Formula & Symmetry & Theory & Bulk modulus B [GPa] \\
\hline
FeCo$_{5}$Al$_{4}$ & P4/mmm & PET-OMat-S (machine-learned potential) & 172 \\
TiZr$_{3}$Pd$_{2}$ & P4mm & DFT (r2SCAN) & 134 \\
Rb$_{2}$K$_{2}$Zn$_{2}$SiGe & Amm2 & vdW-DF2 & 14 \\
La$_{3}$InGe & Fmmm & PET-MAD-S 1.6 (machine-learned potential) & 54 \\
Ca$_{4}$H$_{2}$F$_{2}$BrCl$_{3}$ & Fmm2 & rVV10 & 43 \\
MgY$_{2}$Sc & P4/mmm & optPBE-vdW & 42 \\
TaNb$_{4}$Ru$_{5}$ & P4/m & DFT-PBEsol & 254 \\
Zr$_{2}$NbSi$_{2}$ & P4/mbm & SevenNet-l3i5 (machine-learned potential) & 149 \\
ZnCd$_{4}$SeS$_{4}$ & P1 & PET-MAD-S 1.6 (machine-learned potential) & 61 \\
CaMgAgInSe$_{4}$ & I-4 & DFT-PBEsol & 45 \\
Rh$_{2}$CuAl$_{3}$ & P4/mmm & PET-OMat-S (machine-learned potential) & 158 \\
Ca$_{2}$LaYAl$_{4}$Si$_{4}$ & C2/m & SevenNet-0 (machine-learned potential) & 54 \\